r2SCAN meta-GGA gives the (211) surface of Co8Pt [I4/mmm] a specific surface energy of 2.5 J/m^2.